First-principles data

trigonal magnesium zinc sulfide (Mg2ZnS3) (P-3m1), Al_Zn, 1/4 substitution by HSE06 (remark: doubtful) → net spin moment of the cell 0.500 μB, largest spin moment on one atom 0.052 μB
YLuCl6 (P-6), neutral Y interstitial, 24-atom cell by PBE (remark: doubtful: the moment doesn't fit the electron count, so bands are partly filled on this k-mesh) → net spin moment of the cell 1.141 μB, largest spin moment on one atom 0.761 μB
WMo3S4Te4 (P3m1), Re substituting for Mo (site 1 of 3), 1 in 9 by LDA (remark: doubtful) → net spin moment of the cell 0.369 μB, largest spin moment on one atom 0.084 μB
rhombohedral potassium copper oxide (KCu3O2) (R-3m), neutral V_Cu, periodic cell with 24 atoms by PBEsol (remark: doubtful: the moment doesn't fit the electron count, so bands are partly filled on this k-mesh) → net spin moment of the cell 0.755 μB, largest spin moment on one atom 0.078 μB
2H-MoSe2 (P63/mmc), Nb substituting for Mo, under +3.6% of biaxial strain in the (0001) plane, 1 in 8 by PBE (remark: doubtful) → net spin moment of the cell 0.051 μB, largest spin moment on one atom 0.009 μB
cubic nickel orthotitanate (Fd-3m), Al_Ti, dopant: Al, 25% by mBJ → net spin moment of the cell 15 μB, largest spin moment on one atom 1.713 μB
tetragonal ordered SrHf0.5Ti0.5O3 (I4/m), N_O (6-fold site), dopant: N, 8.33% by revPBE → net spin moment of the cell 1 μB, largest spin moment on one atom 0.601 μB
Ga2AlN3 (I-4m2), Ge substituting for N (next to 4 Ga), 1 in 15 by PBE+D3(BJ) → net spin moment of the cell 0.999 μB, largest spin moment on one atom 0.347 μB